{"formula": "hydrogenated amorphous silicon carbonitride (SiCN:H) with 39% H (modelled as Si36N22C28H54)", "case": "reaction Si-H + H2S → Si-SH + H2 of one molecule with one Si-H bond, at one 1.49 Å bond picked as typical, with the attacked Si bonded to H at 1.49, N at 1.74, N at 1.75 and C at 1.88 Å, and the leaving H to 1 Si, with the molecule beside it, before it reacts", "xc": "r2SCAN+rVV10", "remark": "the glass is a bond-switching model", "net atomic charge on the attacked Si (Bader) [e]": 2.91, "Bader effective charge of the departing H atom [e]": -0.68, "Bader charge on the S atom of the molecule [e]": -0.07, "net Bader charge on the transferring H [e]": -0.04}